DFT results

Compound & Space group & System & Theory & Remark & Conduction-band effective mass [m₀] & measured \\
\hline
Al$_2$GaInN$_4$ & P3m1, no. 156 & - & r²SCAN & - & 0.23 & - \\
Li2ZrF6 & P-31m & -0.5% biaxial strain in the (0001) plane & SCAN & doubtful & 4.50 & - \\
GeS & - & atomically thin sheet, isotropic in-plane strain of -2.4% & GLLB-SC & - & 0.35 & - \\
LaNbO4 & P-4m2 & - & GGA-PBE & doubtful & 0.68 & - \\
Sn$_2$PtS$_5$Se & Cm & - & PBE+D3(BJ) & doubtful: the k-points may have missed a band edge, or a crossing of bands & 0.71 & - \\
MgCdZn$_4$O$_6$ & P3m1 & - & GGA-PBEsol & - & 0.15 & - \\
CdMnSe$_2$ & Pm & - & r²SCAN & - & 0.17 & - \\
AsI$_3$ & R$\bar{3}$ & -1% [1$\bar{1}$00] uniaxial strain & rev-vdW-DF2 & - & 0.45 & - \\
Cs$_2$AgYCl$_6$ & Fm$\bar{3}$m & - & r²SCAN & doubtful & 0.51 & - \\
Pb$_4$S$_2$SeTe & P3m1 & - & LDA & - & 0.23 & - \\
β-Si3N4 & P63/m & - & optB88-vdW & - & 0.50 & Si3N4 (amorphous): electron mass = 0.5 m_e (film, approximate value) \\
CuAlCl$_4$ & Cmmm & - & PBE+D3(BJ) & - & 0.41 & - \\
α-CsSO$_2$F & - & (001) biaxial strain, ε = -1% & GGA-PBEsol & doubtful & 3.49 & - \\
ZrPCl & P3m1 & - & r2SCAN+rVV10 & doubtful & 1.28 & - \\
SnHfSi$_2$O$_8$ & Cm & - & GGA-PBEsol & - & 0.40 & - \\
α-AlPO$_4$ & - & +3% strain along [11$\bar{2}$0], no Poisson relaxation & LDA & - & 0.51 & - \\